Task: estimate the PBEsol result for SrCdSn2O6 (R3).
Answer: c13 95.50 GPa, c33 197.3 GPa, c44 66.34 GPa, Poisson's ratio (Voigt–Reuss–Hill average) 0.299, v_L (polycrystal) 5.960 km/s and isotropic aggregate V_S 3.191 km/s

Q: What does PBEsol give for BaMg3S4 (P63/mmc)?
A: The c13 is 39.19 GPa, the c33 is 134.4 GPa, the c44 is 42.75 GPa, the Poisson's ratio (Voigt–Reuss–Hill average) is 0.253, the v_L (polycrystal) is 5.841 km/s and the isotropic aggregate V_S is 3.360 km/s.